Sc₄NiGe₈ (013) surface [Pmm2, orthorhombic], no spin by DFT-r2SCAN → surface energy per unit area 1.08 J/m2
Ho₄Tl₅ (112̄2) surface [P6₃/mcm, hexagonal] by DFT-r2SCAN → surface energy per unit area 0.88 J/m2
cubic perovskite SrTaO3 [Pm-3m], (310) surface by r²SCAN+rVV10 → surface energy per unit area 1.37 J/m2
CuCd₃Zn₁₂Se₁₆ (110) surface [I4̄3m, cubic] by DFT-r2SCAN → surface energy per unit area 0.40 J/m2
Y₂Pt₃Cu (0001) surface [P6₃/mmc, hexagonal] by DFT-r2SCAN → surface energy per unit area 1.62 J/m2
CNSOF₅ (1̄11) surface [P1̄, triclinic] by r²SCAN+rVV10 → surface energy per unit area 0.13 J/m2
B32 LiIn (111) surface by DFT-r2SCAN → surface energy per unit area 0.50 J/m2
LaCuGa₃ (100) surface [I4mm, tetragonal] by DFT-r2SCAN → surface energy per unit area 1.14 J/m2
ZnTi₄N₃ (101̄0) surface [P6₃/mmc, hexagonal] by DFT (LDA) → surface energy per unit area 2.02 J/m2
InSbTe3 [R3m], (01-18) surface by r²SCAN+rVV10 → surface energy per unit area 0.34 J/m2
K3V3O8 [P-3m1], (0001) surface by r²SCAN+U+rVV10 → surface energy per unit area 0.53 J/m2
K3I2Br [P-3m1], (10-13) surface by DFT-r2SCAN → surface energy per unit area 0.17 J/m2